First-principles data

## Cl diffusion along the Σ = 9 (114)[1-10] symmetric tilt boundary in body-centered cubic Mo
r2SCAN results
remark: this method missed its lab check
Cl–V pair migration energy along [1-10] (Mo sites): 1.47 eV
Cl–V pair migration energy along [22-1] (Mo sites): 1.67 eV
Em of the Cl interstitial/interstitialcy along [1-10]: 1.31 eV
Em of the Cl interstitial/interstitialcy along [22-1]: 3.28 eV